First-principles data

HSE03 run on MgCuP (P6_3/mmc) finished: density of states within about 0.4 eV of the Fermi level = 0.047 states/eV per atom, shear modulus (Hill average) = 28.30 GPa, Young's modulus (Hill average) = 76.62 GPa, elastic constant C11 = 182.8 GPa, elastic constant C12 = 114.5 GPa, elastic constant C13 = 36.18 GPa